MgO$_{3}$Si(100) slab in C2/m, 15.6 Å film by PBE → electron affinity 3.36 eV
CoNiSi$_{4}$(11$\bar{2}$0) slab in R$\bar{3}$m, 9.4 Å film by rev-vdW-DF2 (remark: doubtful: it includes the strain energy of another functional's geometry) → surface energy 1.76 J/m²
In$_{2}$N$_{5}$Sc$_{3}$ in Immm by PBE → hole mass (harmonic mean over directions) 0.461 m_e, shear modulus (Hill average) 112.1 GPa, Young's modulus (Hill average) 279.3 GPa, Poisson's ratio (Hill average) 0.245, longitudinal speed of sound in a polycrystal 7.480 km/s
O$_{6}$Si$_{2}$Ti in C2/c by PBE → volume 12.1 Å³ per atom
MgCuSn in F-43m, (110) surface, 10.9 Å film by LDA → work function 4.44 eV
β-Cl$_{3}$Ti by PBE+D3(BJ) → largest spin moment on one atom 0.057 μB
B$_{2}$NP(11$\bar{2}$0) slab in R3m, 7.2 Å film by PBEsol → electron affinity 4.93 eV
N$_{3}$Nb$_{2}$Ta, (10$\bar{1}$0) slab, about 7 Å thick ({11-20} on the underlying hexagonal axes), with C for the outermost N by r2SCAN → density of states within about 0.2 eV of the Fermi level 0.534 states/eV per atom